With DFT-PBEsol, we obtain for Bi2AgS3Br (#11) (remark: without LO-TO splitting) a highest optical phonon frequency at Γ of 289 cm⁻¹. Calculations on a (101)-oriented surface of PaBr4 (#141) (5.9 Å film) with DFT-r2SCAN yield a maximum atom-resolved spin moment of 0.924 μB. Calculations on a (001)-oriented surface of NbTi2N3 (#139) (12.8 Å film) with DFT-PBEsol yield an electron work function of 3.2 eV. With WC, we obtain for the (010) surface of HfWO4 (Cmmm) (10.4 Å film) a density of electronic states g(E) within roughly 0.2 eV on either side of the Fermi level of 0.626 states/eV per atom. With PET-OMat-S (machine-learned potential), we obtain for Ge substituting for Sb in Al3As2Sb (Imm2) (1 in 5) a ΔE_sub of 0.7 eV. Calculations on neutral bismuth on the antimony site (Bi_Sb) in Li6SbBi (#166) (under -0.5% of biaxial strain in the (0001) plane ({111} on the underlying cubic axes), 32-atom cell, from the pure elements) with DFT-PBEsol yield a formation energy E_f of 0.4 eV. With DFT-PBEsol, we obtain for MgCdZn2Te4 (Cm) a bulk elastic modulus of 44 GPa. With PBE+D3(BJ), we obtain for a (0001)-oriented surface of akimotoite (MgSiO3) (#148) (9.1 Å film) an IP of 5.3 eV. With DFT-PBEsol, we obtain for the neutral titanium vacancy (V_Ti) in TiZrO4 (#26) (24-atom cell) an average nearest-neighbor outward relaxation at the defect site of 0.323 Å and a maximum displacement of a host atom from its unrelaxed position of 1.130 Å. Calculations on the neutral lithium vacancy (V_Li) in Ag3LiO2 (#72) (24-atom cell) with PBEsol+D3 yield a theoretical widest band gap in the vicinity of the Fermi level of 0.846 eV and a theoretical E_gap (HOMO-LUMO) of 0.000 eV. Calculations on a (110)-oriented surface of zinc blende SiC (6.2 Å film, hydrogen-capped) with PBEsol+D3 yield an electron affinity χ of 2.8 eV. Calculations on a 2D form of Pt3Se4S2 with DFT-r2SCAN (remark: doubtful: it includes the strain energy of another functional's geometry) yield a formation energy from the elements of -0.4 eV atom⁻¹. Calculations on a neutral vacancy (V_Hg) (11-fold site) in Hg (#191) (27-atom cell, from the pure elements) with DFT-PBEsol yield a formation energy E_f of 0.2 eV. Calculations on a 2D form of Al2TeSe with DFT-PBE yield an IP of 5.5 eV. Calculations on the (110) surface of HfTiNi2Sn2 (Pmn21) (7.6 Å film) with DFT-r2SCAN yield an electron work function of 4.0 eV. With DFT-PBEsol, we obtain for a (11-20)-oriented surface of ZnMgTe2 (#160) (8.8 Å film) a surface energy γ of 0.3 J m-2.